DFT results

Formula; Case; Method; Remark; Result
amorphous SiO2 with 4.1 OH per nm²; "band of the Si-O stretch of OH bonded to Hf and Si (mixed with the torsion of OH bonded to Si; 2 modes per cell) at the reacting site before the step O-H* + O-Hf(OH)3* → (O)2Hf(OH)2* + H2O (earlier: HfCl4 binds at O-H and loses Cl as HCl, then H2O replaces the grafted group's Cl with OH, releasing HCl (three times)), 1.5 nm² cell"; r2SCAN+rVV10; "such values missed their lab check in r2SCAN+rVV10; one small patch, and a learned potential made the glass"; "harmonic vibrational frequency of the band's lowest mode 895 cm⁻¹; harmonic wave number of the uppermost mode in the band 919 cm⁻¹; ν̃_harm (E ⊥ surface) 895 cm⁻¹; infrared absorption wavenumber (harmonic approx., in-plane field) 915 cm⁻¹"
uncovered (111) face of iridium; "band of the antisymmetric Ru-C stretch of CH bonded to two C and Ru (mixed with the skeletal bend at CH bonded to two C and Ru; the higher in wavenumber of 2 such; 3 modes per cell) at the reacting site after the step Ru(EtCp)2 → C14H17Ru* + H* (Ru(EtCp)2 dissociates at a C-H bond of an ethyl's CH3), A_cell = 1.0 nm²"; r2SCAN+rVV10; "such values missed their lab check in r2SCAN+rVV10; the product may have lower forms"; "harmonic vibrational frequency of the band's lowest mode 422 cm⁻¹; harmonic wave number of the uppermost mode in the band 479 cm⁻¹"
OH-covered monoclinic HfO2(-111) (2.3 terminal OH nm⁻², 2.3 bridging OH nm⁻²); "band of the antisymmetric Mo-O stretch of O bonded to Hf and Mo (the higher in wavenumber of 2 such; 2 modes per cell) at the reacting site after the step O-H* + O-MoO2Cl* → (O)2MoO2* + HCl (earlier: MoO2Cl2 binds at O-H and loses Cl as HCl), A_cell = 1.3 nm²"; r2SCAN+rVV10; "such values missed their lab check in r2SCAN+rVV10; other bonds also changed, which the equation doesn't show; the product may have lower forms"; "harmonic vibrational frequency of the band's lowest mode 773 cm⁻¹; harmonic wave number of the uppermost mode in the band 786 cm⁻¹"
H-saturated Si(100)-2×1 (two H per dimer, one on each Si); "band of the bend of CH bonded to two C and Hf (mixed with the C-C stretch of CH bonded to two C and Hf; the 3rd highest in wavenumber of 6 such; 6 modes per cell) at the reacting site after the step Si-H* + Hf(MeCp)2Me(OMe) → Si-Hf(MeCp)2(OMe)* + CH4, A_cell = 1.2 nm²"; r2SCAN+rVV10; the product may have lower forms; "harmonic vibrational frequency of the band's lowest mode 1038 cm⁻¹; harmonic wave number of the uppermost mode in the band 1099 cm⁻¹; ν̃_harm (E ⊥ surface) 1057 cm⁻¹; infrared absorption wavenumber (harmonic approx., in-plane field) 1068 cm⁻¹"
β-Si3N4(0001) covered with NH2 (6.0 nm⁻²) and NH (6.0 nm⁻²); band of the symmetric N-H stretch of weakly hydrogen-bonded NH2 bonded to Si (2 modes per cell) at the reacting site after the step N-H* + HfBr4 → N-HfBr3* + HBr, A_cell = 1.5 nm²; r2SCAN+rVV10; "such values missed their lab check in r2SCAN+rVV10; the product may have lower forms"; "harmonic vibrational frequency of the band's lowest mode 3472 cm⁻¹; harmonic wave number of the uppermost mode in the band 3480 cm⁻¹"
bare Ru(0001); band of the antisymmetric C-H stretch of CH3 bonded to C (3 modes per cell) at the reacting site after the step AlMe2(OiPr) → AlMe(OiPr)* + Me*, 1.0 nm² cell; r2SCAN+rVV10; "such values missed their lab check in r2SCAN+rVV10; the product may have lower forms"; "harmonic vibrational frequency of the band's lowest mode 3093 cm⁻¹; harmonic wave number of the uppermost mode in the band 3106 cm⁻¹"
clean Ge(100)-p(2×2) with buckled dimers; "band of the C-H stretch of CH3 bonded to N (the 2nd highest in wavenumber of 3 such; 2 modes per cell) at the reacting site after the step Hf(NMe2)4 → Hf(NMe2)3* + NMe2*, A_cell = 1.3 nm²"; r2SCAN+rVV10; the product may have lower forms; "harmonic vibrational frequency of the band's lowest mode 2891 cm⁻¹; harmonic wave number of the uppermost mode in the band 2910 cm⁻¹"